DFT results

ordered Hf<sub>0.25</sub>Ti<sub>0.75</sub>O<sub>2</sub> (Cm) by HSE06+D3(BJ) => calculated width of the largest electronic gap close to E<sub>F</sub> 3.501 eV, calculated HOMO-LUMO gap 3.501 eV